crystal  symmetry  method  remark  electron effective mass m* [mₑ]
enargite-type Cu₃PS₄  -  r²SCAN, without spin-orbit coupling, over all directions  -  0.85
tetragonal Mg₂HgCdSe₄  I4̄2m  r²SCAN+rVV10, without spin-orbit coupling, over all directions  -  0.16
orthorhombic SrTm₂O₄  Pnma  HSE06 with spin-orbit coupling where it matters, over all directions  without spin-orbit coupling  0.70
SnSeS  P21/c  r²SCAN+rVV10, without spin-orbit coupling, over all directions  -  0.30